formula	space group	theory	enthalpy of mixing ΔH_mix from the R-3 end members Ti4Ir3 and Ti4Ru3 [meV/atom]
Ti8Ru5Ir	P1, No. 1	PBEsol	-21.53